Computed values

Zr2Si (I4/mcm, #140) by PET-OMat-S (machine-learned potential) => lowest q = 0 optical phonon frequency ν_opt (minus sign if imaginary) 140.3 cm-1
Sn3Se2I2 (C2/m), on the lattice of Sn3S2I2 by r2SCAN+rVV10 => lowest q = 0 optical phonon frequency ν_opt (minus sign if imaginary) 46.13 cm-1
Au5YAs (P4/mmm, #123) by MACE-MPA-0 (machine-learned potential) => lowest q = 0 optical phonon frequency ν_opt (minus sign if imaginary) 21.17 cm-1
Ga2SSe2 (Cc, #9) by PET-OMAD-S+D3(BJ) (machine-learned potential) => lowest q = 0 optical phonon frequency ν_opt (minus sign if imaginary) 58.01 cm-1
TaYAs (I4/mmm, #139), biaxially strained by +2.25% in the (001) plane, cell otherwise fixed by r²SCAN => lowest q = 0 optical phonon frequency ν_opt (minus sign if imaginary) 112.7 cm-1
BiVZr (I4/mmm, #139) by HSE12s => lowest q = 0 optical phonon frequency ν_opt (minus sign if imaginary) 66.29 cm-1
MgTi2Rh3 (P4/mmm) by GGA-PBEsol => lowest q = 0 optical phonon frequency ν_opt (minus sign if imaginary) 102.2 cm-1, ρab (phonon-limited, 300 K) 34.67 μΩ-cm, c-axis resistivity due to electron-phonon scattering at room temperature 110.1 μΩ-cm, electron-phonon mass enhancement parameter λ 0.560, electron mean free path at room temperature 6.213 nm
CdAl4P4S (R3m) by GGA-PBEsol => lowest q = 0 optical phonon frequency ν_opt (minus sign if imaginary) 45.83 cm-1, mean electronic dielectric constant ε∞ 7.887, direction-averaged n(0) 2.808, optical birefringence (extraordinary minus ordinary) 0.036
ordered ZnS0.5Se0.5 (I41/amd, #141), at 2 gigapascals by HSE => lowest q = 0 optical phonon frequency ν_opt (minus sign if imaginary) -46.12 cm-1
MgK2SiS4 (I-42m, #121) by PET-OMAD-S (machine-learned potential) => lowest q = 0 optical phonon frequency ν_opt (minus sign if imaginary) 88.98 cm-1
AlNiCo2 (P4/mmm, #123), at 12 gigapascals by DFT-LDA => lowest q = 0 optical phonon frequency ν_opt (minus sign if imaginary) 211.5 cm-1
SnC2N2Se2 (P-1, #2), at the lattice parameters of SnC2N2S2 by rVV10 => lowest q = 0 optical phonon frequency ν_opt (minus sign if imaginary) 39.62 cm-1
CoGaSn (F-43m) by GGA-PBEsol => lowest q = 0 optical phonon frequency ν_opt (minus sign if imaginary) 159.8 cm-1, electron-phonon mass enhancement parameter λ 0.461, electron mean free path at room temperature 6.494 nm
CdPd7 (Fm-3m, #225), +2.4% [110] uniaxial strain, lateral dimensions fixed by GFN1-xTB (tight binding) => lowest q = 0 optical phonon frequency ν_opt (minus sign if imaginary) 58.85 cm-1
Hg5MgSe2Te4 (Cm, #8), at 2 gigapascals by GGA-PBEsol => lowest q = 0 optical phonon frequency ν_opt (minus sign if imaginary) 14.17 cm-1
GaAl3InCuO8 (R3m, #160), -1% isotropic strain within the (0001) plane by r²SCAN => lowest q = 0 optical phonon frequency ν_opt (minus sign if imaginary) 90.80 cm-1
SrC2 (P42/mnm, #136) by vdW-DF3-opt1 => lowest q = 0 optical phonon frequency ν_opt (minus sign if imaginary) -85.89 cm-1
Sr2GeO4 (Ama2, #40), -2% isotropic strain within the (010) plane by r²SCAN => lowest q = 0 optical phonon frequency ν_opt (minus sign if imaginary) 85.87 cm-1, mean electronic dielectric constant ε∞ 3.177, direction-averaged n(0) 1.782
wolframite NbInO4 by GGA-PBEsol => lowest q = 0 optical phonon frequency ν_opt (minus sign if imaginary) 115.1 cm-1
ordered AlAs0.4Sb0.6 (R3m, #160) by GGA-PBEsol => lowest q = 0 optical phonon frequency ν_opt (minus sign if imaginary) 38.84 cm-1, mean phonon thermal conductivity κph at a temperature of 300 K 26.54 W/mK, κL perpendicular to c at room temperature 30.02 W/mK, average lattice thermal conductivity of the isotopically pure crystal at room temperature 26.91 W/mK
Ni2HfP2 (I4/mmm, #139) by r²SCAN => lowest q = 0 optical phonon frequency ν_opt (minus sign if imaginary) 119.5 cm-1
SrBaAsI (R3m, #160), +0.8% isotropic strain within the (11-20) plane by MACE-MPA-0 (machine-learned potential) => lowest q = 0 optical phonon frequency ν_opt (minus sign if imaginary) 45.49 cm-1
Ni4CdSc (F-43m, #216), at the lattice parameters of ScMnNi4 by MACE-MPA-0 (machine-learned potential) => lowest q = 0 optical phonon frequency ν_opt (minus sign if imaginary) 117.2 cm-1
orthorhombic V2O5 (Pmmn, #59), +1.5% [010] uniaxial strain by GGA-PBEsol => lowest q = 0 optical phonon frequency ν_opt (minus sign if imaginary) 64.68 cm-1
zinc-blende BP (F-43m), +2% uniaxial strain along [110] by r2SCAN+D3(BJ)-ATM => lowest q = 0 optical phonon frequency ν_opt (minus sign if imaginary) 799.6 cm-1, mean electronic dielectric constant ε∞ 8.759, direction-averaged n(0) 2.959; vs lab value: unstrained BP (F-43m): electronic permittivity = 7.8 (300 K), refractive index = 3.1 (at 589 nm)
Mn2B (I4/mcm) by r²SCAN => lowest q = 0 optical phonon frequency ν_opt (minus sign if imaginary) 229.9 cm-1
GaTi2B6 (R-3m, #166) by HSE => lowest q = 0 optical phonon frequency ν_opt (minus sign if imaginary) 142.4 cm-1
AuNaK2O (P4/mmm, #123) by SOGGA11 => lowest q = 0 optical phonon frequency ν_opt (minus sign if imaginary) -133.7 cm-1
ordered Cs2Sr2As0.5P0.5Bi (I4mm, #107) by GGA-PBEsol => lowest q = 0 optical phonon frequency ν_opt (minus sign if imaginary) 18.14 cm-1
Ga2InBSb4 (R3m, #160) by MACE-MPA-0 (machine-learned potential) => lowest q = 0 optical phonon frequency ν_opt (minus sign if imaginary) 30.78 cm-1
Pt2Mo-type VNi2 (Immm), -1.6% biaxial strain in the (010) plane by GGA-PBEsol => lowest q = 0 optical phonon frequency ν_opt (minus sign if imaginary) 184.8 cm-1
AlPS4 (I-4, #82) by GGA-PBEsol => lowest q = 0 optical phonon frequency ν_opt (minus sign if imaginary) 101.0 cm-1, mean electronic dielectric constant ε∞ 5.456, direction-averaged n(0) 2.336, optical birefringence (extraordinary minus ordinary) 0.037